Computed values

| crystal | space group | case | theory | remark | result |
|---|---|---|---|---|---|
| hydrogenated amorphous SiCN with 21 atomic percent hydrogen (simulated as Si46N32C26H28) | - | reaction Si-N + NH3 → Si-NH2 + H-N of one molecule with one Si-N bond, at one 1.81 Å bond picked as typical, with the attacked Si bonded to 3 N and 1 C, and the leaving N to 3 Si at angles of 113° and 121° to the bond | PBE0-D3(BJ) on r2SCAN+rVV10 geometries | the same calculation in r2SCAN+rVV10 missed its lab check on reaction energies; the glass is a bond-switching model; other bonds change too; this glass's gap and easiest reactions may be those of defects | reaction energy (from the free gas and the empty glass, negative if favourable) 1.49 eV |
| (223) symmetrical tilt boundary (Σ = 17, [1-10] axis) in f.c.c. Ir | - | - | PBEsol + SOC + Landauer transport | the same calculation in r2SCAN missed its lab check | specific resistance 0.557 fΩ m²; mean electron reflection probability 50.8 %; Landauer conductance per area 0.9124 ×10¹⁵ S/m² |
| the reaction TaF* + H* → Ta* + HF* on Si-terminated TaSi2(10-12) | - | - | rev-vdW-DF2 | this method missed its lab check; only an estimate, as no saddle converged; the top lies below the separated reactants or products | activation barrier from the separately adsorbed reactants 2.58 eV |
| amorphous In-Ga-Zn oxide (In:Ga:Zn = 5:1:3) | - | O atom (bonded to 3 In and 1 Zn; 2.69 Å from the defect) at an O vacancy holding two H (charge +2; as one H on metal and a hydroxyl; the missing O was bonded to 3 In and 1 Ga; nearest metals Ga at 1.8 Å, In at 2.3 Å, In at 2.3 Å, In at 2.3 Å and In at 3.5 Å) | LAK on r2SCAN geometries | such values missed their lab check; a learned potential made the glass | quadrupole coupling C_Q of ¹⁷O 2.74 MHz |
| reaction B(OH)2(NHBH2) + H2O → BH2(NH2) + B(OH)3 in aqueous solution | - | undissociated molecules at 1 mol/L in pure water, no explicit solvent | ωB97M-V/C-PCM//B3LYP-D4 | checked against only a few measurements | Gibbs energy of reaction at 25 °C -50.4 kJ/mol |
| Li/Si co-substituted wurtzite GaN with cation-site fractions of 2.08% Li and 4.17% Si | - | stress-free, one quasi-random Ga45Si2LiN48 cell | r2SCAN+rVV10 | - | effective coordination number of N 3.9; mean bond length of N 1.932 Å |
| hydroxylated monoclinic HfO2(001), with 7.6 bridging OH per nm² | - | reaction O-H* + ZrCl4 → O-ZrCl3* + HCl (first ligand exchange), 1.06 nm² cell | r2SCAN+rVV10 | - | zero-point correction to the activation barrier (from the adsorbed state) -0.12 eV; zero-point correction to the transition-state energy (relative to the separated reactants) -0.09 eV; zero-point correction to the adsorption energy before reaction 0.03 eV; zero-point correction to the reaction energy (from the separated reactants to the separated products) -0.10 eV |
| hydroxylated α-Al2O3(0001), with 15.3 bridging OH per nm² | - | reaction O-H* + O-Si(SiCl3)Cl2* → (O)2Si(SiCl3)Cl* + HCl (later ligand exchange; following O-H* + Si2Cl6 → O-Si(SiCl3)Cl2* + HCl; the grafted Si is bonded to one O and two OH of the surface; SiCl3 = trichlorosilyl), 1.37 nm² cell | RPBE//r2SCAN+rVV10 | r2SCAN+rVV10 missed its lab check on barriers; a lower path may exist; other bonds change too; the products lie above the transition state; the saddle covers only part of the step | activation barrier 0.30 eV; overall barrier (largest rise from any state to a later one, desorption included) 0.37 eV |
| interstitial H near the interface of nitrided SiO2 on the polar faces of 4H-SiC | - | 4.9 Å into the 4H-SiC from interface 1, the Si face, (0001), of 4H-SiC against nitrided SiO2, bonded to 1 C + 1 Si at charge +1, bonded to 2 Si at charge -1, Fermi level at the VBM of 4H-SiC, against H2 molecules | DFT (r2SCAN) | one site in one model; not checked against measurements | formation energy (charge +1) 0.65 eV; formation energy (charge 0) 2.87 eV |
| zinc-blende GeSi | - | Si-site Co | r2SCAN with HSE06 band edges | this method missed its lab check on levels | zero phonon line (electron capture at charge 0) 0.58 eV |
| amorphous SiO2 with 4.1 OH per nm² | - | MoCl5 adsorbed on a full inhibitor layer of tris(dimethylamino)(methyl)silane (bound by SiMe(NMe2)3 + H* → SiC5H15N2* + C2H7N; 1.4 per nm²), less one molecule per cell,, 1.45 nm² cell | transition-state theory on r2SCAN+rVV10 | not checked against measurements; one patch of a glass that a learned potential made; the slab has a lower form; with estimated vibrations | Arrhenius activation energy of molecular desorption (400 °C) 1.28 eV; log10 of the prefactor of molecular desorption in s⁻¹ (400 °C) 18.3; log10 of the rate constant of molecular desorption in s⁻¹ (250 °C) 6.0; log10 of the rate constant of molecular desorption in s⁻¹ (400 °C) 8.8; log10 of the rate constant of molecular desorption in s⁻¹ (550 °C) 10.5 |
| HfO2/SiO2/strained-Si0.75Ge0.25(001) stack (Si in-plane lattice parameter) | - | Si atom (bonded to 1 O at 1.65 Å and 3 Si at 2.38 to 2.50 Å; 1.3 Å from the defect's centre; 0.4 Å into the Si0.75Ge0.25 from the Si0.75Ge0.25/SiO2 interface at the channel's upper face) at an O vacancy (charge 0; at the Si0.75Ge0.25/SiO2 interface at the channel's upper face) in a stack | hybrid DFT (HSE06) | one small model of the interface; the alloy is an ordered stand-in | intrinsic-atomic-orbital (IAO) charge of Si (ground state) 0.56 e |
| amorphous AlOF | - | reaction Al(PMe3)* + PMe3(g) → Al(PMe3)2* at a top Al atom (originally bonded to 4 F and 2 O), in a rebuilt form of the surface, 1.39 nm² cell | ωB97M-V//r2SCAN+rVV10 | not checked against measurements; a state may be metastable; one site of one small amorphous model | reaction energy of the ligand's uptake 0.24 eV |
| amorphous InGaZnO4 | - | O atom (bonded to 3 In and 1 Ga; 3.29 Å from the defect) at an O vacancy (charge 0; the missing O was bonded to 1 In, 1 Ga and 2 Zn; nearest metals Ga at 1.7 Å, Zn at 1.8 Å, Zn at 2.3 Å, In at 2.4 Å and Zn at 3.2 Å) | DFT (r2SCAN) | such values missed their lab check; a learned potential made the glass; the sign means little, as η is near 1 | quadrupole coupling C_Q of ¹⁷O -2.55 MHz; field-gradient asymmetry η 0.92 |
| chd adsorbed on Si-terminated TiSi(210) (axes b < c < a) | - | chd: 1,3-cyclohexadiene | detailed balance with unit sticking on optB88-vdW//rev-vdW-DF2 | the same calculation in rev-vdW-DF2 missed its lab check on binding energies | log10 of the desorption rate constant in s⁻¹ (200 °C) 5.9; log10 of the desorption rate constant in s⁻¹ (300 °C) 8.0; log10 of the desorption rate constant in s⁻¹ (400 °C) 9.4 |
| surface Al vacancy on Al/Rh-terminated RhAl(211) (CsCl structure) | - | ideal cut | RPBE + transition-state theory with r2SCAN vibrations | the same calculation in r2SCAN missed its lab check on pure metals' adatoms; this ideal face wouldn't be stable in equilibrium | log10 of the defect's own diffusion coefficient in cm²/s at 300 °C (across [01-1]) -23.9; log10 of the surface mass-transport diffusivity δD in cm³/s at 100 °C (across [01-1], stoichiometric crystal) -57.8; log10 of the surface mass-transport diffusivity δD in cm³/s at 300 °C (across [01-1], stoichiometric crystal) -40.3; log10 of the surface mass-transport diffusivity δD in cm³/s at 400 °C (across [01-1], stoichiometric crystal) -35.5 |
| oxygen vacancy near the interface of silicon (001) with Si4O5N2 | - | 3.4 Å into the amorphous Si4O5N2 from interface 2, at a site bonded to 2 Si | TASK | one site in one model; one charge is only metastable; the same calculation in HSE06 missed its lab check | transition level above valence band of Si (+2/+1) -0.37 eV; transition level above valence band of Si (+2/0) -0.98 eV; transition level above valence band of Si (+1/0) -1.60 eV |
| gaseous CuMe2⁺ | - | singlet, rearranged, cation of: dimethylcopper | ωB97X-D3(BJ) | - | zero-point energy 2.046 eV |
| polar Pca2₁ phase of HfO2 with 12.5 cat.% Sc and compensating vacancies on 3.12% of O sites | - | (111) film at +2% biaxial strain, one quasi-random Hf28Sc4O62 cell | DFT-PBEsol | not checked against measurements | mean static permittivity (at fixed strain) 24.7; static permittivity normal to the film (at fixed strain) 23.3; mean optical permittivity 5.05; static permittivity along the long axis a (at fixed strain) 21.7; static permittivity along b (at fixed strain) 25.4; static permittivity along the polar axis c (at fixed strain) 27.1 |
| H-transfer step from adsorbed SiH2F to the Mo(110) surface, SiH2F* → SiHF* + H* | - | - | r2SCAN+rVV10//rev-vdW-DF2 | the same calculation in rev-vdW-DF2 missed its lab check | activation barrier from the adsorbed reactant 0.14 eV |
| diamond cubic Si | - | complex of H at an interstitial site and an In substitutional, charge 0, C1 but nearly Cs symmetry, local vibrational mode: the highest of 2, mainly a stretch of Si-H | DFT (r2SCAN) | rough, as the stretch pulls hard on its neighbours | isotope shift of the harmonic wavenumber (D in place of the defect's H) -647.6 cm-1; harmonic H/D wavenumber ratio (D in place of the defect's H) 1.400 |
| gas-phase reaction CH3C(CH2)OH → CH3CCH + H2O | - | - | ωB97M-V//PBE0-D3(BJ) | not checked against measurements | reaction enthalpy at 298 K 123.0 kJ/mol |
| Al7N8Sc | Cm | Sc-site La, an ordered alloy | DD-RSH-CAM | less sure for a partly filled d or f shell; the carriers may be the host's own; a charge may not be stable | transition level above valence band (+2/+1) 0.74 eV; transition level below conduction band (+2/+1) 5.27 eV |
| amorphous Ga2O3 | - | O atom (bonded to 3 Ga; 3.97 Å from the defect) at interstitial H (charge +1; as a hydroxyl; nearest metals Ga at 2.5 Å, Ga at 2.6 Å, Ga at 2.6 Å, Ga at 3.2 Å and Ga at 3.3 Å) | DFT (r2SCAN) | such values missed their lab check; a learned potential made the glass | quadrupole coupling C_Q of ¹⁷O 5.94 MHz; field-gradient asymmetry η 0.32 |
| the gas-phase ion-pair formation e⁻ + ZnCl(acac) → Zn(acac)⁺ + Cl⁻ + e⁻ | - | acac: acetylacetonato | PBE0-D3(BJ)//ωB97X-D3(BJ) | not checked against measurements | thermochemical threshold energy at 0 K 7.85 eV |
| O-transfer step from adsorbed N2O to the Cu(111) surface, N2O* → N2* + O* | - | - | harmonic transition-state theory on optB88-vdW//rev-vdW-DF2 | the same calculation in rev-vdW-DF2 missed its lab check on barriers; the saddle is mainly another motion than the bond's breaking | log10 of the forward rate constant in s⁻¹ (200 °C) 8.5; log10 of the forward rate constant in s⁻¹ (300 °C) 8.9; log10 of the forward rate constant in s⁻¹ (400 °C) 9.2; log10 of the backward rate constant in s⁻¹ (300 °C, per site at unit coverages) -10.1; log10 of the reaction probability per collision from the gas (300 °C) -3.6 |
| gas-phase reaction e + HfF2(OH) → OH⁺ + HfF2 + 2e | - | - | CCSD(T)//ωB97X-D3(BJ) | not checked against measurements; the spin-orbit correction may lower a closed shell slightly too much | thermochemical threshold energy at 0 K 18.33 eV |
| Sc + Zn system (two neutral atoms in free space) | - | lowest electronic state found, the interaction energy over the bare nuclei's repulsion | scalar-relativistic r2SCAN | not checked against measurements | screening function (1.1 Å apart) 0.00675; screening function (1.2 Å apart) 0.00484; screening function (1.3 Å apart) 0.00349; screening function (1.4 Å apart) 0.00255; screening function (1.5 Å apart) 0.00188; screening function (1.6 Å apart) 0.00138 |
| LuPt2Si2 | I4/mmm | r2SCAN structure | r2SCAN + SOC + Boltzmann transport with a constant relaxation time | the same calculation in r2SCAN missed its lab check on Hall coefficients for a constant mean free path; a component's sign depends on the scattering that is assumed | ordinary weak-field Hall coefficient at 295 K (negative if electron-like) (field along a) 1.97 ×10⁻¹⁰ m³/C; ordinary weak-field Hall coefficient at 295 K (negative if electron-like) (field along c) -0.698 ×10⁻¹⁰ m³/C; ordinary weak-field Hall coefficient at 295 K (negative if electron-like) (averaged over directions) 1.08 ×10⁻¹⁰ m³/C |
| 4H-CSi | P63mc | B at an interstitial site, 4H polytype, charge +3, no free-carrier scattering, 1e20 defects/cm³ | r2SCAN + T-matrix and Boltzmann transport | this method missed its lab check on dopants that give free carriers; the defect's scattering is probably a little low | lattice thermal conductivity at 300 K (perpendicular to c) 324 W/(m K); lattice thermal conductivity at 300 K (along c) 275 W/(m K) |
| B-doped silica glass with B/Si = 4/15 (simulated as Si30B8O72) | - | reaction Si-O + HF → Si-F + H-O of one molecule with one Si-O bond, at one 1.63 Å bond picked as typical, with the attacked Si bonded to 4 O, and the leaving O to 2 Si at an angle of 126° to the bond, at the transition state | r2SCAN+rVV10 | the glass is a bond-switching model; the highest of 2 saddles | imaginary wavenumber with the rest of the glass held still 409 cm-1; distance from the attacked Si to the leaving O 1.78 Å; distance from the attacked Si to the molecule's F 1.95 Å; distance from the molecule's F to the transferred H 1.28 Å; distance from the leaving O to the transferred H 1.10 Å |
| a-C:H (36 at.% H, C96H54) | - | one H2 molecule, at one cell's bottleneck, in a ring of 23 C atoms, centred 1.64 Å from the nearest atom of the undisturbed glass, closest contact H to H 1.73 Å | r2SCAN+rVV10 | the glass is a bond-switching model | length of the hop over the barrier 3.1 Å; largest net move of an atom of the glass in the hop over the barrier 0.2 Å; barrier of that single hop from its shallower side (at coarser settings) 0.22 eV; barrier of that single hop from its deeper side (at coarser settings) 0.43 eV |